First-principles data

ZrTi2 (P6/mmm, hexagonal) (+0.5% biaxial strain in the (0001) plane) was studied in r2SCAN, where its near-Fermi-level density of states (DOS, window half-width ≈ 0.2 eV) equals 0.944 states/eV per atom, its mean Fermi speed equals 2.445 10⁵ m/s, its E_strain equals 0.471 meV per atom and its half-trace of the in-plane stress tensor (compression negative) equals 1.118 GPa.

bcc Sb was studied in WC, where its near-Fermi-level density of states (DOS, window half-width ≈ 0.2 eV) equals 0.605 states/eV per atom and its mean Fermi speed equals 14.49 10⁵ m/s.

InVTe3 (P3m1) (+2% biaxial strain in the (0001) plane) was studied in PBE+D3(BJ), where its near-Fermi-level density of states (DOS, window half-width ≈ 0.2 eV) equals 0.650 states/eV per atom, its electron spin polarization in an energy window around EF equals 92.47 %, its largest single-site spin moment (m_max) equals 1.986 Bohr magnetons, its E_strain equals 5.030 meV per atom and its half-trace of the in-plane stress tensor (compression negative) equals 1.409 GPa.

Within PBEsol+D3(BJ), BAlAsSb (Pmm2, orthorhombic) is found to have a near-Fermi-level density of states (DOS, window half-width ≈ 0.2 eV) of 0.083 states/eV per atom.

TaPtSi2 (Pmn21) was studied in PBEsol, where its near-Fermi-level density of states (DOS, window half-width ≈ 0.2 eV) equals 0.533 states/eV per atom.

ZrCrN2 (P-6m2, hexagonal) was studied in PBE, where its near-Fermi-level density of states (DOS, window half-width ≈ 0.2 eV) equals 0.452 states/eV per atom and its largest single-site spin moment (m_max) equals 2.089 Bohr magnetons.

AgCuAl (R3m, rhombohedral) was studied in PBE (remark: doubtful), where its near-Fermi-level density of states (DOS, window half-width ≈ 0.2 eV) equals 0.281 states/eV per atom.

CoNi3GeSi3 (Pm, monoclinic) (at 3 GPa) was studied in r2SCAN+rVV10, where its near-Fermi-level density of states (DOS, window half-width ≈ 0.2 eV) equals 0.252 states/eV per atom.

Within PBE, EuSnN2 (P3m1, trigonal) is found to have a near-Fermi-level density of states (DOS, window half-width ≈ 0.2 eV) of 1.098 states/eV per atom, a mean Fermi speed of 0.856 10⁵ m/s, an electron spin polarization in an energy window around EF of 89.11 % and a largest single-site spin moment (m_max) of 6.341 Bohr magnetons.

Within PBE, AgCuS2 (P21/c) is found to have a near-Fermi-level density of states (DOS, window half-width ≈ 0.2 eV) of 0.396 states/eV per atom.

RuCoNi2Al5 (Pmm2, orthorhombic) was studied in r2SCAN, where its near-Fermi-level density of states (DOS, window half-width ≈ 0.2 eV) equals 0.447 states/eV per atom, its electron spin polarization in an energy window around EF equals -14.93 % and its largest single-site spin moment (m_max) equals 1.627 Bohr magnetons.

Within PBE, TiFeO3 (R3c) (remark: not the ground state; doubtful) is found to have a near-Fermi-level density of states (DOS, window half-width ≈ 0.2 eV) of 0.438 states/eV per atom and an electron spin polarization in an energy window around EF of -100 %.

Ge2Ga2Te5 (P-3m1, trigonal) was studied in LDA, where its near-Fermi-level density of states (DOS, window half-width ≈ 0.2 eV) equals 0.353 states/eV per atom.

Within r2SCAN, a nanosheet of FeS is found to have a near-Fermi-level density of states (DOS, window half-width ≈ 0.2 eV) of 0.462 states/eV per atom.

Within revTPSS, Mn3Fe3Sn2 (P-6m2, hexagonal) is found to have a near-Fermi-level density of states (DOS, window half-width ≈ 0.2 eV) of 0.761 states/eV per atom, an electron spin polarization in an energy window around EF of 15.10 % and a largest single-site spin moment (m_max) of 1.923 Bohr magnetons.

CoSi (Fm-3m, cubic) was studied in PBEsol, where its near-Fermi-level density of states (DOS, window half-width ≈ 0.2 eV) equals 0.732 states/eV per atom, its mean Fermi speed equals 4.416 10⁵ m/s and its relative total energy (P213 phase taken as zero) equals 762.0 meV per atom.

Ir4Cd (R-3m) (+1.5% biaxial strain in the (0001) plane, other dimensions held) was studied in vdW-DF, where its near-Fermi-level density of states (DOS, window half-width ≈ 0.2 eV) equals 1.042 states/eV per atom, its E_strain equals 13.04 meV per atom and its half-trace of the in-plane stress tensor (compression negative) equals 7.659 GPa.

Within revPBE, AgGa2 (R-3m) is found to have a near-Fermi-level density of states (DOS, window half-width ≈ 0.2 eV) of 0.333 states/eV per atom and a mean Fermi speed of 11.16 10⁵ m/s.

Within vdW-DF, IrAgGa6 (P-6m2, hexagonal) (at 4 GPa) is found to have a near-Fermi-level density of states (DOS, window half-width ≈ 0.2 eV) of 0.385 states/eV per atom.

Within PBEsol, Cu2TlSe2 (I4/mmm, tetragonal) (+2.4% biaxial strain in the (100) plane, other dimensions held) is found to have a near-Fermi-level density of states (DOS, window half-width ≈ 0.2 eV) of 0.449 states/eV per atom, an E_strain of 6.425 meV per atom and a half-trace of the in-plane stress tensor (compression negative) of 2.197 GPa.

Within PBE, NiCuAl4 (P4/mmm, tetragonal) (on the lattice of AgCuAl4) is found to have a near-Fermi-level density of states (DOS, window half-width ≈ 0.2 eV) of 0.386 states/eV per atom.

Within PBE, CoPtGeSi (Pm, monoclinic) (on the lattice of PdPtGeSi) is found to have a near-Fermi-level density of states (DOS, window half-width ≈ 0.2 eV) of 0.396 states/eV per atom and a largest single-site spin moment (m_max) of 0.038 Bohr magnetons.

Within LDA, InBP2 (R3m) is found to have a near-Fermi-level density of states (DOS, window half-width ≈ 0.2 eV) of 0.102 states/eV per atom.

Within r2SCAN, Li4CoZnIn2 (R3m, rhombohedral) (+1.6% biaxial strain in the (10-10) plane, other dimensions held) is found to have a near-Fermi-level density of states (DOS, window half-width ≈ 0.2 eV) of 0.445 states/eV per atom.

SrMn2As2 (P-3m1, trigonal) was studied in PBE (remark: doubtful), where its near-Fermi-level density of states (DOS, window half-width ≈ 0.2 eV) equals 0.239 states/eV per atom.

Within PBE, Ge3Si2C (P3m1, trigonal) (-0.5% biaxial strain in the (0001) plane) is found to have a near-Fermi-level density of states (DOS, window half-width ≈ 0.2 eV) of 0.084 states/eV per atom.

Within LDA, a sheet of TiPbPBr is found to have a near-Fermi-level density of states (DOS, window half-width ≈ 0.2 eV) of 0.859 states/eV per atom and a largest single-site spin moment (m_max) of 0.001 Bohr magnetons.

GaS (Fm-3m) was studied in PBEsol+D3, where its near-Fermi-level density of states (DOS, window half-width ≈ 0.2 eV) equals 0.399 states/eV per atom, its mean Fermi speed equals 9.186 10⁵ m/s and its relative total energy (P63/mmc phase taken as zero) equals 156.8 meV per atom.

Hg5STe4 (I4/mmm) (on the lattice of Pb5STe4) was studied in PBE, where its near-Fermi-level density of states (DOS, window half-width ≈ 0.2 eV) equals 0.720 states/eV per atom.

InAlGe (P6_3/mmc, hexagonal) was studied in r2SCAN (remark: doubtful), where its near-Fermi-level density of states (DOS, window half-width ≈ 0.2 eV) equals 0.399 states/eV per atom.

ZrW2 (Fd-3m) (+1.5% biaxial strain in the (001) plane) was studied in PBE, where its near-Fermi-level density of states (DOS, window half-width ≈ 0.2 eV) equals 0.474 states/eV per atom, its E_strain equals 7.561 meV per atom and its half-trace of the in-plane stress tensor (compression negative) equals 4.361 GPa.

Within WC, CdCoO3 (P4/mmm, tetragonal) is found to have a near-Fermi-level density of states (DOS, window half-width ≈ 0.2 eV) of 0.559 states/eV per atom, an electron spin polarization in an energy window around EF of -70.86 % and a largest single-site spin moment (m_max) of 1.643 Bohr magnetons.